DFT results

Compound & Symmetry & Case & Method & Remark & Highest-frequency Γ mode without LO–TO splitting [cm-1] \\
\hline
CsCl-type ruthenium monosilicide & - & -4.5% [001] uniaxial strain, lateral dimensions fixed & DFT (PBEsol) & without LO-TO splitting & 280 \\
CuPt-ordered Ga0.5Al0.5As & - & ε_[0001] = +1.2%, uniaxial & PET-OMAD-S (machine-learned potential) & without LO-TO splitting & 346 \\
ordered Sn0.375Si0.625 & P-43m & - & GFN1-xTB (tight binding) & without LO-TO splitting & 437 \\
B6N5P & P-6m2 & - & GFN1-xTB (tight binding) & without LO-TO splitting & 2027 \\